At the r2SCAN level, the calcium praseodymium scandium oxide CaPr2Sc2O7 in I4/mmm shows a net magnetic moment μ of 0.33 Bohr magnetons per atom.
According to PBEsol, the Pd-Ag compound Pd8Ag in I4/mmm (biaxially strained by +2.4% in the (001) plane) has a volume of 14.9 Å³/atom.
According to SevenNet-l3i5 (machine-learned potential), the copper zinc fluoride Cu2Zn2F7 in C2/m (remark: doubtful: the cell is unstable against strain in DFT) has a G_VRH of 8.52 GPa, an aggregate Young's modulus Y (VRH) of 23.18 GPa, a Voigt-Reuss-Hill Poisson ratio ν_VRH of 0.360, a vL (polycrystal) of 3.103 km s⁻¹, a transverse wave speed cT in a polycrystalline solid of 1.452 km s⁻¹ and an elastic Debye temperature θD of 199.1 K.
At the PBEsol level, the Ru-Ir-Co compound Ru4IrCo in P3m1 (uniaxial [11-20] strain of -2.4%) shows a unit-cell parameter a of 2.677 Å, a c-axis lattice parameter of 12.62 Å, a mass per unit volume of 14.12 g/cm^3, a mean distance to the closest neighbouring atom of 2.574 Å, a minimum first-shell coordination distance d_min of Co of 2.520 Å and a first-shell Co bond distance (max.) of 2.677 Å.